Computed values

transition-state theory on r2SCAN+rVV10 run on amorphous SiO2 with 4.1 OH/nm², tricarbonyl(trimethylenemethane)ruthenium adsorbed on a full inhibitor layer of CF3COOH (bound by CF3COOH + OH* → C2O2F3* + H2O; 3.4 per nm²), less one molecule per cell,, supercell area of 1.45 nm² (remark: not checked against measurements; one patch of a glass that a learned potential made; the slab has a lower form; with estimated vibrations) finished: Arrhenius parameter Ea of molecular desorption at 250 °C = 0.54 eV, log10 of the pre-exponential for desorption of the adsorbed molecule without reaction, in s⁻¹, at 250 °C = 17.6, base-10 logarithm of the rate constant for desorption of the intact molecule in s⁻¹ at 150 °C = 11.1, base-10 logarithm of the rate constant for desorption of the intact molecule in s⁻¹ at 250 °C = 12.4
transition-state theory on optB88-vdW//r2SCAN+rVV10 run on amorphous Si3N4 with 4.3 NH2 and 4.3 NH per nm², MoCl5 adsorbed on a full inhibitor layer of HCOOH (bound by HCOOH + NH2* → CHO2* + NH3; 4.3 per nm²), 1.16 nm² cell (remark: not checked against measurements; one patch of a glass that a learned potential made; the slab has a lower form; with estimated vibrations) finished: Arrhenius parameter Ea of molecular desorption at 400 °C = 1.14 eV, base-10 logarithm of the rate constant for desorption of the intact molecule in s⁻¹ at 250 °C = 6.6, base-10 logarithm of the rate constant for desorption of the intact molecule in s⁻¹ at 400 °C = 9.1, base-10 logarithm of the rate constant for desorption of the intact molecule in s⁻¹ at 550 °C = 10.6
transition-state theory on optB88-vdW//r2SCAN+rVV10 run on W(110) (clean surface), MoOCl4 adsorbed on a full inhibitor layer of ethanol (bound by EtOH → C2H5O* + ½ H2; 6.7 per nm²), supercell area of 1.48 nm² (remark: not checked against measurements; each molecule is taken to wait as the bound ion; the adsorbed precursor is ionized, so this holds only at about one per cell; with estimated vibrations) finished: Arrhenius parameter Ea of molecular desorption at 400 °C = 2.03 eV, base-10 logarithm of the rate constant for desorption of the intact molecule in s⁻¹ at 250 °C = -3.0, base-10 logarithm of the rate constant for desorption of the intact molecule in s⁻¹ at 400 °C = 1.4, base-10 logarithm of the rate constant for desorption of the intact molecule in s⁻¹ at 550 °C = 4.2
transition-state theory on rev-vdW-DF2//r2SCAN+rVV10 run on adsorbate-free amorphous Al2O3, (dimethylamino)trimethylsilane adsorbed, supercell area of 1.11 nm² (remark: this method missed its lab check on desorption; one patch of a glass that a learned potential made) finished: Arrhenius parameter Ea of molecular desorption at 250 °C = 1.62 eV, base-10 logarithm of the rate constant for desorption of the intact molecule in s⁻¹ at 150 °C = -0.2, base-10 logarithm of the rate constant for desorption of the intact molecule in s⁻¹ at 250 °C = 3.5, base-10 logarithm of the rate constant for desorption of the intact molecule in s⁻¹ at 350 °C = 6.0, base-10 logarithm of the rate constant for desorption of the intact molecule in s⁻¹ at 450 °C = 7.8
transition-state theory on optB88-vdW//r2SCAN+rVV10 run on Ru(0001) (clean surface), MoCl5 adsorbed on a full inhibitor layer of trimethoxy(propyl)silane (bound by Si(nPr)(OMe)3 → SiC6H15O3* + ½ H2; 1.9 per nm²), less one molecule per cell,, supercell area of 1.57 nm² (remark: not checked against measurements; with estimated vibrations) finished: Arrhenius parameter Ea of molecular desorption at 400 °C = 5.32 eV, base-10 logarithm of the rate constant for desorption of the intact molecule in s⁻¹ at 250 °C = -32.7, base-10 logarithm of the rate constant for desorption of the intact molecule in s⁻¹ at 400 °C = -21.2, base-10 logarithm of the rate constant for desorption of the intact molecule in s⁻¹ at 550 °C = -14.0